DFT results

compound, space group, method, volume [Å³/atom]
MgNi2B2, "I4/mmm, #139", MACE-MPA-0 (machine-learned potential), 9.8